Simulation summary

hexagonal BN, Mg–vacancy complex (MgB–VN), at the measured lattice, charge +1, spin 1/2, about Cs symmetry, nucleus: N with 3 B at 1.46 to 1.49 Å, 2.5 Å from the atom with the most spin, mean of 2 alike / PBEsol on HSE06 geometries / isotropic ¹⁴N hyperfine coupling a 2.33 MHz / axial ¹⁴N hyperfine coupling b (A∥ = a + 2b) 0.56 MHz / quadrupole coupling eQVzz/h of ¹⁴N 0.62 MHz / net spin on the atom (in its Voronoi cell) 0.009 electrons